Simulation summary

We ran SevenNet-0 (machine-learned potential) on MgSn3Ge2Si2N8 [P1] (remark: doubtful: the cell and its end members may not have kept one structure) and found that its ΔE_mix vs. Pc Mg2GeSiN4 and Pc Sn2GeSiN4 is 47.33 meV per atom.